1. the reaction CH3CH2OH* → CH3CH2O* + H* on Ru(0001) precovered with 1.3 dmpd per nm², 1.59 nm² cell, dmpd: 2,4-dimethylpentadienyl: r²SCAN+rVV10//rev-vdW-DF2 (remark: the same calculation in rev-vdW-DF2 missed its lab check on clean surfaces' barriers; the clean surface's cell may differ in width) energy of the transition state less that on the clean surface, both relative to the gas 0.02 eV
2. gas-phase proton-transfer ligand exchange between MoOCl3 and (CH3)3CNH2 forming MoO((CH3)3CNH)Cl2 + HCl: PW6B95-D3(BJ)//ωB97X-D3(BJ) (remark: the same calculation in ωB97M-V missed its lab check on transition metals' reaction enthalpies) reaction enthalpy at 298 K 3.3 kJ/mol
3. MoO2Cl2 on Si-precovered Mo(321) (5.4 Si/nm²), in-plane cell area 1.11 nm²: RPBE//rev-vdW-DF2 (remark: the same calculation in rev-vdW-DF2 missed its lab check on clean surfaces; it may split as it lands; an adsorbed state may be short-lived) change in adsorption energy from the clean surface (positive if weaker) 2.13 eV
4. diamond-cubic Ge (space group Fd-3m), Co on Ge's site, at the measured lattice, charge -2, spin 3/2, about Td symmetry, nucleus: Ge with 1 Co at 2.35 Å and 3 Ge at 2.45 Å, 2.35 Å from the atom with the most spin, mean of 4 alike: DD-PBE0 on HSE06 geometries (remark: the isotropic part lacks core polarization) isotropic ⁷³Ge hyperfine coupling a -12.9 MHz, axial ⁷³Ge hyperfine coupling b (A∥ = a + 2b) -0.43 MHz
5. clean Cu(110) surface, C atom (in C2H6Al; bonded to 3 H and Al, and to Cu of the surface) of the adsorbed product of the step AlMe3 → AlMe2* + Me*, 0.93 nm⁻² coverage: r²SCAN ΔSCF on r²SCAN+rVV10 geometries (remark: its lab check passed, but had no case like this; the product may have lower forms) core-level C 1s binding energy (from the Fermi level, calibrated to one measured line) 283.68 eV
6. gaseous MoO(OH), name: hydroxooxomolybdenum: G0W0@ωB97X-D3(BJ)//ωB97X-D3(BJ) (remark: not checked against measurements) binding energy of occupied level 7 (counted from the highest, with levels of like energy grouped) 13.2 eV, binding energy of occupied level 8 (counted from the highest, with levels of like energy grouped) 13.5 eV, binding energy of occupied level 9 (counted from the highest, with levels of like energy grouped) 17.5 eV, binding energy of occupied level 10 (counted from the highest, with levels of like energy grouped) 27.6 eV, binding energy of occupied level 11 (counted from the highest, with levels of like energy grouped) 30.6 eV
7. ordered Hf0.5Zr0.5O2 (space group P-1, #2), Fe_Zr, atomically ordered alloy: HSE06 (remark: this charge state isn't settled) distance from the Fe atom to its nearest neighbour, O (charge +4) 1.77 Å, displacement of the Fe atom from the lattice site (charge +4) 0.41 Å, distance from the Fe atom to its nearest neighbour, O (charge +2) 1.79 Å, displacement of the Fe atom from the lattice site (charge +2) 0.45 Å, distance from the Fe atom to its nearest neighbour, O (charge -1) 1.95 Å, displacement of the Fe atom from the lattice site (charge -1) 0.12 Å
8. AlSb (space group F-43m), recoiling Al atom, bonded to 4 Sb, 144-atom cell at 0 K, kicked along [1 1 0.17], 28° from pointing at a bonded neighbour, on a line that passes 0.5 Å from the Al atom 4.3 Å ahead: r²SCAN molecular dynamics (remark: not checked against measurements; from the kinematics of one head-on collision with a free atom) minimum H ion energy to give the threshold recoil (for any lasting damage) 108 eV, minimum He ion energy to give the threshold recoil (for any lasting damage) 33.3 eV, minimum B ion energy to give the threshold recoil (for any lasting damage) 18.4 eV, minimum F ion energy to give the threshold recoil (for any lasting damage) 15.5 eV, minimum Ar ion energy to give the threshold recoil (for any lasting damage) 15.6 eV, minimum As ion energy to give the threshold recoil (for any lasting damage) 19.3 eV
9. 3C-silicon carbide (space group F-43m, #216), Mn_Si, 3C polytype, charge -1, spin 2, about Cs symmetry, nucleus: Si with 4 C at 1.83 to 1.89 Å, 3.11 Å from the atom with the most spin: r²SCAN on HSE06 geometries (remark: the isotropic part lacks core polarization) isotropic ²⁹Si hyperfine coupling a -7.13 MHz, axial ²⁹Si hyperfine coupling b (A∥ = a + 2b) -0.45 MHz
10. gaseous MoCl5(OSiMe3), name: pentachloro(trimethylsiloxo)molybdenum: binary-encounter-Bethe (BEB) theory on Hartree-Fock orbitals with an ωB97M-V threshold (remark: not checked against measurements) total electron-impact ionization cross section at 100 eV 30.7 Å², total electron-impact ionization cross section at 200 eV 24.2 Å², total electron-impact ionization cross section at 500 eV 14.1 Å², total electron-impact ionization cross section at 1000 eV 8.52 Å²
11. surface reaction Al(C2H5)Cl* → AlCl* + C2H5* on θ-phase CuAl2(101) (Al/Cu termination): r²SCAN+rVV10//rev-vdW-DF2 (remark: the same calculation in rev-vdW-DF2 missed its lab check) activation barrier from the adsorbed reactant 0.63 eV
12. Ga2O3 in the amorphous phase, O atom (bonded to 3 Ga; 2.80 Å from the defect) at an O vacancy holding one H (charge -1; as H on metal; the missing O was bonded to 3 Ga; nearest metals Ga at 1.4 Å, Ga at 1.5 Å, Ga at 2.6 Å, Ga at 2.8 Å and Ga at 3.4 Å): LAK on r²SCAN geometries (remark: such values missed their lab check; a learned potential made the glass; the structure isn't a minimum in HSE06; metals trap two of the electrons) quadrupole coupling C_Q of ¹⁷O 6.38 MHz